- cesium magnesium chromium bromide (Cs4MgCr3Br12) (Im-3, no. 204): r2SCAN meta-GGA ΔE_f -1.55 eV atom⁻¹